Calculated properties

Q: What does r²SCAN give for Pb8S2TeSe5 in I4/mmm, no. 139?
A: The average electron effective mass is 0.16 m₀.

Q: What does rev-vdW-DF2 give for a 2D sheet of Ga2SeS in R3m, no. 160 (4-layer-thick film)?
A: The average electron effective mass is 0.17 m₀.

Q: What does DFT-LDA give for KFeCl4 in P21/c (remark: doubtful)?
A: The average electron effective mass is 5.81 m₀.

Task: estimate the HSE12s result for MgVO3 in Cmcm, no. 63.
Answer: average electron effective mass 2.05 m₀

Task: estimate the GGA-PBEsol result for Gd3CuO6 in P-1, no. 2 (remark: doubtful).
Answer: average electron effective mass 2.46 m₀

Task: estimate the mTASK result for Sc2BiSbO8 in Immm, no. 71.
Answer: average electron effective mass 0.37 m₀

Q: What does GGA-PBEsol give for Y3In3Se5S in Cm, no. 8 (remark: doubtful)?
A: The average electron effective mass is 0.40 m₀.

Task: estimate the GGA-PBEsol result for Ga3Al2P4Sb in Cm, no. 8.
Answer: average electron effective mass 0.36 m₀

Q: What does DFT-LDA give for Mg2CdS2Se in Cmc2_1, no. 36?
A: The average electron effective mass is 0.19 m₀.

Task: estimate the HSE result for CdInSbSe in R3m, no. 160.
Answer: average electron effective mass 0.05 m₀

Q: What does r²SCAN give for tribarium tungstate in C2/m, no. 12?
A: The average electron effective mass is 0.76 m₀.

Task: estimate the mBEEF result for Y3ScRh4Te4 in P-43m.
Answer: average electron effective mass 0.13 m₀

Q: What does r²SCAN+D3(BJ) give for Bi4Sb2Se9 in P-1?
A: The average electron effective mass is 0.15 m₀.

Q: What does GGA-PBEsol give for K2O6ICl in Pm, no. 6 (remark: doubtful)?
A: The average electron effective mass is 0.70 m₀.

Task: estimate the PBEsol+D3(BJ) result for GaAlSSe2 in Cc, no. 9.
Answer: average electron effective mass 0.23 m₀

Q: What does HISS+SOC give for AuCuGa2O4 in P-6m2?
A: The average electron effective mass is 0.50 m₀.

Task: estimate the r²SCAN+D3(BJ) result for a 2D sheet of C2N2H5Cl in Cmc2_1, no. 36 (3-layer-thick film).
Answer: average electron effective mass 4.12 m₀

Q: What does WC give for Y2SSe2 in Immm, no. 71?
A: The average electron effective mass is 0.42 m₀.

Task: estimate the r²SCAN result for Ba5SrS4O2 in C2/m, no. 12.
Answer: average electron effective mass 0.52 m₀

Task: estimate the GGA-PBEsol result for RbNiInCl6 in P312, no. 149 (remark: doubtful).
Answer: average electron effective mass 8.85 m₀

Task: estimate the r²SCAN+rVV10 result for LaCrCl5F in I4mm, no. 107 (remark: doubtful).
Answer: average electron effective mass 1.04 m₀

Q: What does WC give for monocalcium silicate in Cmcm, no. 63?
A: The average electron effective mass is 0.67 m₀.

Q: What does DFT-LDA give for Li2PbGeS3Se in Cm, no. 8?
A: The average electron effective mass is 0.36 m₀.

Task: estimate the MS-PBEl result for Cu2SiSSe2 in Cmc2_1, no. 36.
Answer: average electron effective mass 0.17 m₀